Computed values

ErP (Fm-3m) by DFT-r2SCAN => plasma frequency 2.0 eV, RMS Fermi speed 0.66 ×10⁶ m/s, ω<sub>log</sub> 27 meV, coupling-weighted RMS phonon energy 30 meV, electron-phonon coupling constant λ times mean square phonon energy 95 meV², phonon energy at which the cumulative electron-phonon coupling λ(ω) reaches half its total 31 meV